Calculated properties

Ti2Rh (space group I4/mmm), (001) surface, 14.5 Å film by DFT-PBEsol → surface energy per unit area 2.83 J/m^2
tetragonal niobium tetratelluride (space group P4/mcc, No. 124), (100) surface, 6.5 Å film by r2SCAN+SOC → vacuum work function 4.67 eV
AgAuHf, film, in (110) orientation,, about 8 Å thick, with Hg for the outermost Ag by DFT-HSE06 → vacuum work function 4.46 eV
ScHfAu4 (space group P4/mmm), (110) surface, 5.0 Å film by DFT-PBEsol → DOS within ~0.2 eV of E<sub>F</sub> 0.660 states/eV per atom
Pb5MgSe3S3 (space group P4/mmm) by PET-OMat-S (machine-learned potential) → cell volume per atom 27.4 Å3/atom
orthorhombic ZnSn<sub>2</sub>O<sub>3</sub> (space group Pmmn, No. 59), ultrathin sheet, 2 layers by HISS → CBM depth below vacuum 2.68 eV
monoclinic AlCu<sub>4</sub> (space group P2<sub>1</sub>/m, No. 11), (100) surface, 8.4 Å film by DFT-PBEsol → surface energy per unit area 1.83 J/m^2
orthorhombic SnTeS<sub>4</sub> (space group Pmn2<sub>1</sub>, No. 31), gallium incorporated on the tellurium sublattice (Ga<sub>Te</sub>), 1 in 4 by r2SCAN+D3(BJ) → substitution energy E<sub>sub</sub> -1.48 eV
tetragonal Pd<sub>2</sub>Y<sub>3</sub> (space group P4/mbm, No. 127), (100) surface, 11.5 Å film by HISS → computed electronic band gap 0.00 eV
ZnHfO3 (space group R-3) by DFT-PBEsol (remark: doubtful) → orientationally averaged effective hole mass (harmonic average) 1.607 m₀
rhombohedral NiPtHf<sub>2</sub>Si<sub>2</sub> (space group R3m, No. 160), (11-20) surface, 8.3 Å film by DFT-PBEsol → E<sub>vac</sub> − E<sub>VBM</sub> 4.09 eV
orthorhombic CoAgF<sub>4</sub> (space group Cmmm, No. 65), (010) surface, 7.2 Å film by PBEsol+U (remark: not the ground state) → E<sub>vac</sub> − E<sub>VBM</sub> 7.32 eV
monoclinic Rb<sub>2</sub>HOBr (space group P2<sub>1</sub>/m, No. 11) by HLE17 → computed electronic band gap 4.98 eV
AlB2-type hafnium diboride (space group P6/mmm, No. 191), fluorine incorporated on the boron sublattice (F<sub>B</sub>), 1 in 16 by DFT-PBEsol → DOS within ~0.4 eV of E<sub>F</sub> 0.186 states/eV per atom
monoclinic LuHOS (space group P2<sub>1</sub>/m, No. 11) by MS-PBEl → formation enthalpy -1.96 eV per atom
rhombohedral ZrYP<sub>2</sub> (space group R-3m, No. 166) by DFT-PBEsol → cell volume per atom 19.7 Å3/atom